formula & space group & system & functional & remark & result \\
\hline
m-hafnium oxide & - & Os incorporated on the Hf sublattice (Os_Hf), overall spin moment 1 μB when the defect charge is -1, 0 μB when it is -2 & DFT-HSE06 & such values missed their lab check & relaxation energy (charge -1, from the geometry of charge -2) 1.16 eV; Huang Rhys factor (charge -1, from the geometry of charge -2) 40; effective phonon energy (charge -1, along the -1/-2 configuration coordinate) 24 meV; relaxation energy (charge -2, from the geometry of charge -1) 0.99 eV; Huang Rhys factor (charge -2, from the geometry of charge -1) 37; effective phonon energy (charge -2, along the -1/-2 configuration coordinate) 21 meV \\
wurtzite GaN & P63mc & Li on Ga's site, net spin 3 μB at charge +1 and 2 μB at charge 0 & HISS & the same atoms are lower as another defect; the spin is unsure; from an extrapolated curve; such values missed their lab check & relaxation energy (charge +1, from the geometry of charge 0) 0.74 eV; Huang Rhys factor (charge +1, from the geometry of charge 0) 18 \\
IGZO & #10 & N interstitial (N_i), cation-ordered structure, total magnetic moment 1 μB for q = +2 and 2 μB for q = +1, metastable configuration at q = +2 & HISS & one charge is never the lowest (negative U); such values missed their lab check & relaxation energy (charge +2, from the geometry of charge +1) 1.68 eV; Huang Rhys factor (charge +2, from the geometry of charge +1) 55; effective phonon energy (charge +2, along the +2/+1 configuration coordinate) 28 meV; relaxation energy (charge +1, from the geometry of charge +2) 2.03 eV; Huang Rhys factor (charge +1, from the geometry of charge +2) 53; effective phonon energy (charge +1, along the +2/+1 configuration coordinate) 36 meV \\
A-lanthanum oxide & - & Zn incorporated on the La sublattice (Zn_La), overall spin moment 0 μB when the defect charge is -1, 1 μB when it is -2 & DFT-HSE06 & one charge is never the lowest (negative U); from an extrapolated curve; such values missed their lab check & relaxation energy (charge -2, from the geometry of charge -1) 1.33 eV \\